Calculated properties

According to DFT (r2SCAN), Mg<sub>2</sub>Pt<sub>3</sub>Cu<sub>2</sub> in No. 65 has a V<sub>zz</sub> at the Mg nucleus of -0.90 ×10²¹ V/m², a magnesium electric field gradient (EFG) asymmetry parameter of 0.93, a magnitude of C<sub>Q</sub>(Mg) of 4.33 MHz, a position of the highest-frequency peak in the magnesium NQR spectrum of 1.16 MHz, a V<sub>zz</sub> at the Cu nucleus of -1.84 ×10²¹ V/m² and a copper electric field gradient (EFG) asymmetry parameter of 0.01. According to DFT (r2SCAN), LaY<sub>7</sub>O<sub>12</sub> in No. 15 has a shear modulus G of 62.2 GPa, an elastic modulus of 163 GPa, a lateral contraction ratio ν of 0.31, a ρ of 5.16 g cm⁻³, a bulk modulus of 145 GPa and a universal elastic anisotropy (A<sub>U</sub>) of 0.14. According to r²SCAN+rVV10, Ba2SrTe2 in P4/mbm has a ħω_p of 0.79 eV, a r.m.s. Fermi speed of 2.28 ×10⁵ m/s, a λ × ρ<sub>0</sub> of 186 ×10⁻¹⁶ Ω m², a minimum plasma frequency of 0.77 eV, a plasma frequency along the direction where it is highest of 0.80 eV and a product of bulk resistivity and mean free path (ρ<sub>0λ</sub>) along the optimal axis of 180 ×10⁻¹⁶ Ω m². At the DFT (r2SCAN) level, NiRh<sub>5</sub> in No. 47 shows a ħω_p of 5.24 eV, a r.m.s. Fermi speed of 3.40 ×10⁵ m/s, a λ × ρ<sub>0</sub> of 6.71 ×10⁻¹⁶ Ω m², a minimum plasma frequency of 3.88 eV, a plasma frequency along the direction where it is highest of 6.75 eV and a product of bulk resistivity and mean free path (ρ<sub>0λ</sub>) along the optimal axis of 4.51 ×10⁻¹⁶ Ω m².